{"compound": "α-cristobalite SiO2(101) slab terminated by 4.9 single Si–OH groups per nm² of surface", "system": "etch step (*O)3Si(NH2) + HF(g) + H2O(g) → (*O)3SiF + H2O(g) + NH3(g) (HF replacing NH2, with H2O as the proton's relay), supercell cross-section 1.63 nm²", "method": "transition-state theory on rev-vdW-DF2//r²SCAN+rVV10", "remark": "r2SCAN+rVV10 missed its lab check on barriers; a higher saddle may lie on the way; a proton is already shared or passed in the adsorbed state; other bonds change too; the products lie above the transition state", "base-10 logarithm of the first-order rate constant in s⁻¹ for reaction of the adsorbed reactant at 25 °C": -0.3, "base-10 logarithm of the first-order rate constant in s⁻¹ for reaction of the adsorbed reactant at 250 °C": 5.1, "base-10 logarithm of the first-order rate constant in s⁻¹ for reaction of the adsorbed reactant at 600 °C": 7.9}
{"compound": "O dangling bond (backed by one Si) with F in place of the O near the interface of SiO2 on Si0.75Ge0.25(001) strained to Si", "system": "5.4 Å deep in a-SiO2, measured from interface 1", "method": "DFT (r2SCAN)", "remark": "one site in one model; not checked against measurements", "energy of the passivation reaction with F2 and O2 molecules as atom reservoirs, Fermi level at the mid-gap of Si0.75Ge0.25, exothermic < 0 [eV]": -2.81}
{"compound": "R3m-structured InGaZnO4 with 4.9×10²⁰ Hf atoms per cubic centimeter in place of 4% of its Zn atoms", "system": "ordered uncharged dopants in a crystal with separate gallium and zinc layers, r2SCAN-optimized lattice of the undoped material, spin-orbit effects ignored", "method": "LAK on r²SCAN geometries", "remark": "not checked against measurements", "no. of mobile electrons per dopant atom": 2}
{"compound": "cubic gallium(III) arsenide", "system": "Bi-for-Ga substitution, overall spin moment 1 μB when the defect charge is +1, 0 μB when it is 0", "method": "HISS", "remark": "such values missed their lab check", "Franck–Condon relaxation energy in charge state +1 after a vertical transition from charge state 0 [eV]": 0.11, "SHR in charge state +1, from the geometry of charge state 0": 5.2, "effective phonon energy ħΩ in charge state +1, along the +1/0 configuration coordinate [meV]": 20, "Franck–Condon relaxation energy in charge state 0 after a vertical transition from charge state +1 [eV]": 0.12, "SHR in charge state 0, from the geometry of charge state +1": 5.3, "effective phonon energy ħΩ in charge state 0, along the +1/0 configuration coordinate [meV]": 21}
{"compound": "reaction Rh(CH2CHCHCH2)(Cp)* → Rh(Cp)* + CH2CHCHCH2* on Rh(111) precovered with 12.7 H per nm²", "system": "cell cross-section 1.57 nm^2", "method": "RPBE//rev-vdW-DF2", "remark": "no saddle was found on the path; the clean surface's value is doubtful", "adsorbate-induced change in the proposed pathway's maximum energy with respect to the clean surface (gas reference) [eV]": 1.63}
{"compound": "tantalum mononitride", "space_group": "Fm-3m", "system": "freestanding NW (wire axis ∥ [110], D = 1.02 nm), wire stoichiometry Ta12N12, 24 atoms in the 1D unit cell, temperature 300 K, axial current flow", "method": "PBEsol on rescaled r²SCAN geometries", "remark": "not checked against measurements", "conductance in the ballistic limit (Fermi energy shifted by -0.2 eV) [G₀]": 5.94, "conductance in the ballistic limit (Fermi energy shifted by -0.1 eV) [G₀]": 5.09, "conductance in the ballistic limit (Fermi energy shifted by +0.1 eV) [G₀]": 5.13, "conductance in the ballistic limit (Fermi energy shifted by +0.2 eV) [G₀]": 6.64}
{"compound": "adsorbed CH3CHI on the iridium (111) surface already bearing 1.9 methylcyclopentadienyl groups per square nanometer", "system": "cell cross-section 1.61 nm^2", "method": "optB88-vdW//rev-vdW-DF2", "remark": "the same calculation in rev-vdW-DF2 missed its lab check on clean surfaces", "formation energy referenced to gas-phase CH4, HI and H2 [eV]": 0.48}
{"compound": "CCCHCH2CHCCHCH ring adsorbed on Pt(111)", "method": "rev-vdW-DF2", "shortest C–Pt bond length between adsorbate and surface [Å]": 1.99, "largest C-C bond length inside the adsorbate [Å]": 1.53}